When ScNiNO (Pmmm) is calculated with RPA@PBEsol (remark: doubtful: it includes the strain energy of another functional's geometry), the heat of formation is -1.57 eV per atom.

We ran AM05 on Hf₂AuNiCu₂In₂ (P-4m2) (remark: doubtful: it includes the strain energy of another functional's geometry) and found that its heat of formation is -0.32 eV per atom.

We ran HSE06 on GeCSn6 (Cmm2) (remark: doubtful: it includes the strain energy of another functional's geometry) and found that its heat of formation is 0.54 eV per atom.

When GePtS₂Te₂ (P-3m1) is calculated with r2SCAN+rVV10, the heat of formation is -0.27 eV per atom.

When the gallium vanadium selenide GaVSe₄ (Pnc2) is calculated with PBEsol, the heat of formation is -0.42 eV per atom.

We ran BEEF-vdW on the molybdenum manganese telluride MoMn₃Te₈ (R-3m) (remark: doubtful: it includes the strain energy of another functional's geometry) and found that its heat of formation is -0.14 eV per atom.

We ran MS-B86bl on the manganese iron silicide MnFe₂Si₃ (Cmmm) and found that its heat of formation is -0.25 eV per atom.

We ran TM on GeSc₂S₂Te₂ (Pmm2) (remark: doubtful: it includes the strain energy of another functional's geometry) and found that its heat of formation is -1.05 eV per atom.

When Ta2W3Ti2 (R-3m) is calculated with r2SCAN, the heat of formation is 0.01 eV per atom.

When KSbTe₂ (R3m) is calculated with r2SCAN, the heat of formation is -0.61 eV per atom.

We ran r2SCAN+D3(BJ) on C₂₂H₁₂Se₄ (P-1) and found that its heat of formation is 0.07 eV per atom.

We ran PBEsol on intermetallic Mg₅CuIn (P4/mmm) and found that its heat of formation is -0.07 eV per atom.

We ran r2SCAN on the neptunium phosphide NpP (P-6m2) and found that its heat of formation is -1.06 eV per atom.

We ran SevenNet-0 (machine-learned potential) on Ga3Al2P4As (R3m) and found that its heat of formation is -0.50 eV per atom.

When NaGaAsH (P6₃mc) is calculated with HSE06, the heat of formation is -0.42 eV per atom.

When the manganese boride Mn₃B (I-42m) is calculated with SOGGA (remark: doubtful: it includes the strain energy of another functional's geometry), the heat of formation is -0.38 eV per atom.

We ran LDA on CGa₄Cl₆O (R3m) and found that its heat of formation is -0.87 eV per atom.

We ran LDA on C₁₀H₈Br₂F₂Sb₂Ni (P-1) (remark: doubtful: it includes the strain energy of another functional's geometry) and found that its heat of formation is 0.03 eV per atom.

When the iron gallium germanide Fe₁₂GaGe₃ (Imm2) (ferromagnetically ordered) is calculated with PBEsol, the heat of formation is -0.14 eV per atom.

We ran r2SCAN on GeSc₂Te₄ (R3m) (remark: doubtful: it includes the strain energy of another functional's geometry) and found that its heat of formation is -0.99 eV per atom.

When intermetallic Co₂Ag₃Al₃ (P4/mmm) is calculated with LDA (remark: doubtful: it includes the strain energy of another functional's geometry), the heat of formation is -0.12 eV per atom.

We ran PBEsol on Cd4SnSiO8 (P3m1) and found that its heat of formation is -1.48 eV per atom.

We ran rMS-RPBEl on the titanium aluminum nitride Ti₇AlN₂ (Fm-3m) and found that its heat of formation is -0.81 eV per atom.

When the erbium copper oxide ErCuO₃ (R-3c) is calculated with SevenNet-0 (machine-learned potential) (remark: not the ground state), the heat of formation is -2.00 eV per atom.

When the hafnium manganese iridium germanide HfMnIrGe (F-43m) is calculated with r2SCAN, the heat of formation is -0.40 eV per atom.

We ran HSE06+D3(BJ) on TaPt₂Se₃Te₃ (P3m1) (remark: doubtful: it includes the strain energy of another functional's geometry) and found that its heat of formation is -0.45 eV per atom.

When intermetallic VNi₇ (Fm-3m) is calculated with PET-OMat-S (machine-learned potential), the heat of formation is -0.08 eV per atom.

When the manganese iron sulfide MnFe₃S₄ (P-42m) is calculated with HSE06, the heat of formation is -0.80 eV per atom.

We ran PET-OMAD-S (machine-learned potential) on the copper zinc hafnium sulfide Cu₂ZnHfS₄ (P-42m) and found that its heat of formation is -0.81 eV per atom.

When WPdSi (Pnma) is calculated with LDA (remark: doubtful: it includes the strain energy of another functional's geometry), the heat of formation is -0.27 eV per atom.

When Sc5AgSeS7 (R3m) is calculated with TPSS (remark: doubtful: it includes the strain energy of another functional's geometry), the heat of formation is -1.73 eV per atom.

When intermetallic Fe₂Au₆Cu (C2/m) is calculated with LDA (remark: doubtful: it includes the strain energy of another functional's geometry), the heat of formation is 0.14 eV per atom.